First-principles data

crystal  case  theory  remark  result
second intermediate in the aqueous cleavage of the Si-O bond of SiF3-OAl(OH)2(H2O) (a cluster model of a silicate of Al) by OH⁻  3 further explicit waters, etchant at 1 mol/L, associative path; at this point: adduct  B3LYP-D4/C-PCM  -  r(Si–O_leaving) 1.619 angstrom
gas-phase addition MoO2Cl2 + SiH3N(CH3)2 → MoO(N(CH3)2)(SiH3O)Cl2  -  ωB97X-D3(BJ)  -  net charge on the Mo atom in reactant 1 by Hirshfeld partitioning 0.89 e; length of the reacting Si–N bond in the second reactant 1.72 angstrom; Mayer bond order of the reacting Si-N bond in the second reactant 1.11; silicon partial charge in reactant 2 (Hirshfeld scheme) 0.34 e
B-Nb2O5  Cu substituting for Nb (Cu_{Nb})  DFT-HSE06  -  shortest Cu–O bond length, q = +3 1.91 angstrom; distance of the Cu atom from the lattice site, charge +3 0.43 angstrom; shortest Cu–O bond length, q = +1 1.86 angstrom; distance of the Cu atom from the lattice site, charge +1 0.50 angstrom; shortest Cu–O bond length, q = 0 1.93 angstrom; distance of the Cu atom from the lattice site, charge 0 0.36 angstrom
surface reaction Ni(CH2CHCH2)2* → Ni(CH2CHCH2)(CH2CCH2)* + H* on nickel-terminated δ-Ni2Si(100) (axes b < a < c) precovered with 4.8 iodine atoms/nm²  1.05 nm² cell  rev-vdW-DF2  this method missed its lab check on clean surfaces' barriers; the barrier may be too high, as the path starts above the reactants' lowest state; the layer rearranges into a higher form than its reference, and a lower one may exist; it binds differently on the clean surface  E_TS(covered) − E_TS(clean), both relative to the gas phase 2.44 eV
clean amorphous Al2O3 surface  surface O atom (bonded to 2 Al, and to Al of the adsorbate; 0.3 Å below the adsorbate-free surface's top heavy atom) beside intact adsorbed AlCl3, coverage 0.90 per nm²  HSE06 ΔSCF on r2SCAN+rVV10 geometries  its lab check passed, but had no case like this; one small patch, and a learned potential made the glass; partly dissociated, with a bond stretched by over 18%; a bond of the surface opens  E_B(O 1s) (adsorbate-free surface E_vac = 0, calibrated to one experimental line) 537.40 eV; ΔBE(O 1s) vs. the substrate peak 0.58 eV
hafnon (HfSiO4)  Bi substituting for Hf (Bi_{Hf}), charge 0, spin 1/2, about D2d symmetry, nucleus: Hf with 8 O at 2.10 to 2.29 Å, 3.65 Å from the atom with the most spin, mean of 4 alike  DFT-HSE06  the isotropic part lacks core polarization  isotropic hyperfine coupling constant of ¹⁷⁷Hf -4.36 MHz; axial part (A∥ − A_iso)/2 of the ¹⁷⁷Hf hyperfine tensor -0.16 MHz
AlH on the Al-terminated (110) surface of D0₂₃ ZrAl3  -  RPBE//rev-vdW-DF2  the same calculation in rev-vdW-DF2 missed its lab check  formation energy relative to Al(s) and H2(g) 0.01 eV
amorphous In-Ga oxide (In:Ga = 1:2)  Ga atom (bonded to 6 O; 3.76 Å from the defect) at an O vacancy holding two H (charge 0; as two H on metals; the missing O was bonded to 2 In and 1 Ga; nearest metals Ga at 1.9 Å, Ga at 2.7 Å, In at 2.9 Å, Ga at 3.2 Å and In at 3.3 Å)  HSE06 on r2SCAN geometries  such values missed their lab check; a learned potential made the glass  ⁷¹Ga quadrupole coupling constant (C_Q) 16.7 MHz
α-quartz SiO2 (10-10) slab, vicinal silanol coverage 7.6 nm⁻²  etch step (*O)2SiF2 + HF(g) + HF(g) → (*O)SiF3 + *OH + HF(g) (HF breaking the Si-O back bond, with a second HF as the proton's relay; once the site has reacted with 1 HF), 1.31 nm² cell  transition-state theory on HSE06-D3(BJ)//r2SCAN+rVV10 with a ωB97M-V cluster correction  r2SCAN+rVV10 missed its lab check on barriers; a higher saddle may lie on the way  log10(k/s⁻¹) for barrier crossing from the adsorbed state at 25 °C -19.8; log10(k/s⁻¹) for barrier crossing from the adsorbed state at 250 °C -6.7; log10(k/s⁻¹) for barrier crossing from the adsorbed state at 600 °C 0.2
the transition state of the gas-phase ligand exchange TaH3Cp2 + Al(CH3)3 → TaH2(CH3)Cp2 + AlH(CH3)2  singlet path  ωB97X-D3(BJ)  -  length of the forming Al–H bond 1.63 angstrom; Mayer bond order of the incipient Al···H bond 0.56
aqueous cleavage of the Si-Si bond of Si(OH)F-Si on an edge of a ten-atom cage cut from silicon and capped with H, as on a (100) face (a cluster model of silicon) by acid hydrolysis with H3O⁺  3 further explicit waters, etchant at 1 mol/L, associative path  PBE0-D3(BJ)/SMD//B3LYP-D4  this method missed its lab check; probably too high, as the hydronium must stay beside the bond  product-complex free energy at 25 °C, referenced to the free reactants -33.5 kJ mol⁻¹
InGaZnO4 in the amorphous phase  Ga atom (with a share of the trapped electrons; neighbours O at 1.89 and 1.95 Å; H at 1.62 Å; nearest metal In at 2.61 Å; 1.59 Å from the defect) at an O vacancy with one H 2.6 Å away (charge -1; as H on metal; the missing O was bonded to 1 In, 1 Ga and 1 Zn; the metals nearest to the vacant site are In at 1.5 Å, Ga at 1.6 Å, Ga at 2.6 Å, Ga at 3.5 Å and Ga at 3.6 Å)  HSE06 ΔSCF on r2SCAN geometries  not checked against measurements; a learned potential made the glass; the structure isn't a minimum in HSE06; metals trap two of the electrons, and in HSE06 such forms are almost never as stable as charge +1; without the cell's charged background, about 0.2 eV higher per unit of positive charge  XPS chemical shift ΔE_b of the Ga 2p level relative to its mean in the defect-free film -0.58 eV
W(CO)6 on Ge(100)(2×1) with a single OH and a single H on each dimer, the OH groups aligned on one side of the row  coverage 0.78 per nm², intact  r2SCAN+rVV10  -  sum of the net atomic Bader charges over the adsorbate -0.05 e; adsorption-induced vacuum level shift 0.01 eV
pristine GaN(10-10)  ordered monolayer of the amine C10H6F17N (R-NH2 → RNH2*, R = 1H,1H,2H,2H-perfluorodecyl), 3.04 molecules per nm², 1 per cell  optB88-vdW on rev-vdW-DF2 geometries  not checked against measurements; protons moved, so the layer isn't quite the equation's product  energy of reaction per attached molecule starting from the unfunctionalised substrate and the gas (negative if downhill) -3.28 eV
wurtzite BeO  vacancy on the Be sublattice (V_{Be}), net spin 1 μB at charge -1 and 0 μB at charge -2  HISS  -  total mass-weighted distortion ΔQ (-1/-2) 0.94 amu^½ Å; largest single-atom relaxation between charge states -1 and -2 0.14 angstrom
unsupported 6-cation-layer Hf0.5Zr0.5O2 (001) slab cleaved from the antipolar Pbca phase  indexed on a 10.0 × 5.2 × 5.1 Å cell, Hf and Zr in alternate planes, bare, doped with 2 Gd for Hf and 1 O vacancy per 53 Å² cell, dopants in the outermost cation layer  LDA on r2SCAN+rVV10 geometries  not checked against measurements; includes a lasting rearrangement of the host  dopant formation energy with bixbyite Gd2O3 as source and monoclinic HfO2 as sink -0.446 eV per Gd; change in E_vac(dopant side) − E_vac(far side) due to doping -0.16 eV
gaseous SeH(SMe)  name: hydrido(methanethiolato)selenium  G0W0@ωB97X-D3(BJ)//ωB97X-D3(BJ)  -  binding energy of occupied level 7, counted from the highest, with levels of like energy grouped 19.7 eV
InAlP2 (P-4m2) with C replacing 1.56% of the P atoms, i.e. 3.4×10²⁰ C atoms per cm³  ordered alloy, periodic array of neutral dopants, at the undoped r2SCAN lattice, no spin-orbit coupling  TASK on r2SCAN geometries  the same calculation in HSE06 missed its lab check  hole optical effective mass along c from the rigid bands of the pristine host at equal carrier density 0.680 m₀; optical mass m*_opt normal to c (undoped host, rigid bands, same hole concentration) 0.540 m₀
SnSe2 monolayer on a polar single-layer CuBiP2Se6 substrate  √3×√3 on 1×1 cells, rotated by 30°, the polar layer strained to fit, the polar layer's dipole towards SnSe2, which lies on its side with the Cu  r2SCAN+rVV10  not checked against measurements  interlayer binding energy per unit area 16.51 meV/Å^2; vertical separation between the closest atomic planes of neighboring layers 3.170 angstrom; step in the planar-averaged electrostatic potential, upper vacuum minus lower 0.141 V; number of electrons transferred per unit area from the polar layer to SnSe2 4.39 ×10¹² cm⁻²
amorphous In-Zn-O with In:Zn = 1:5  Zn atom (bonded to 4 O; 3.60 Å from the defect) at an O vacancy holding one H (charge -1; as H on metal; the missing O was bonded to 2 In and 1 Zn; nearest metals In at 1.7 Å, Zn at 1.8 Å, In at 2.6 Å, Zn at 2.8 Å and In at 3.0 Å)  DFT-r2SCAN  not checked against measurements; a learned potential made the glass; it may ionize in a larger cell; metals trap two of the electrons, and in HSE06 such forms are almost never as stable as charge +1; without the cell's charged background, about 0.2 eV higher per unit of positive charge; with the core hole its sign may differ  ΔE_B(Zn 1s, initial state) with respect to the pristine-film Zn average -0.07 eV; Zn 1s binding energy shift in the initial-state approximation, relative to the same atom without the defect 0.00 eV
hydroxylated (001) surface of monoclinic HfO2 with 7.6 bridging OH groups per nm²  F atom (bonded to C; F-C 1.32 Å; one of 2 alike) of intact adsorbed hexafluoroacetylacetone (enol), coverage 0.95 per nm²  HSE06 ΔSCF on r2SCAN+rVV10 geometries  not checked against measurements; at best metastable, as a reacted form is lower  core-level F 1s binding-energy shift (relative to F bonded to C in gaseous Hhfac, F-C 1.35 Å) -0.80 eV
amorphous Ga-Zn-O with Ga:Zn = 1:1  Ga atom (bonded to 4 O at 1.82 to 1.97 Å), defect-free, quenched sample 7  r2SCAN with semicore states  such values missed their lab check; a learned potential made the glass  ⁷¹Ga quadrupole coupling constant (C_Q) 23.9 MHz
Si4O5N2 on (001) silicon  O atom (bonded to 2 Si at 1.60 to 1.61 Å with an angle of 164°; 3.5 Å from the defect's centre; 0.6 Å into the amorphous Si4O5N2 from the interface) at a Si dangling bond (backed by three Si, a model of the Pb1 centre) with added SH (charge 0; 0.4 Å into the Si from the interface) in a stack  HSE06 ΔSCF  atoms' shifts narrowly missed their lab check; one small model of the interface  O 1s BE shift vs. the same atom without the defect 0.11 eV
outward diffusion of C at the ferromagnetic Ni(111) surface  2.1 C atoms/nm², from its most stable site 2.15 to 4.3 Å deep to that up to 2.15 Å deep  BEEF-vdW + harmonic transition-state theory on rescaled rev-vdW-DF2 geometries and vibrations  the same calculation in rev-vdW-DF2 missed its lab check  log₁₀(k/s⁻¹) at 200 °C -6.3; log₁₀(k/s⁻¹) at 300 °C -2.9; log₁₀(k/s⁻¹) at 400 °C -0.5